Compound; System; Functional; Remark; Interfacial N–Ti contact density (N in the film, Ti in the electrode) [per nm²]; min. contact length (film N to electrode Ti) [Å]; Average N(film)–Ti(electrode) contact distance [Å]; Interfacial Y–Ti contact density (Y in the film, Ti in the electrode) [per nm²]; min. contact length (film Y to electrode Ti) [Å]; Average Y(film)–Ti(electrode) contact distance [Å]
shorted thin-film capacitor of wurtzite-structured Al0.67Sc0.33N(0001) with Ti-terminated TiN(111) as top and bottom electrodes; 8 cation planes thick, ordered alloy with zigzag chains of the rarer cation, rock-salt TiN strained to fit the film, single domain, with Y in place of all the outermost cations at its top interface, polarized toward the top interface, at the interface that the polarization points toward; r²SCAN+rVV10; "not checked against measurements; the electrode is strained by up to 5.6%; an interface reacted"; 21.7; 2.06; 2.09; 43.4; 2.93; 3.51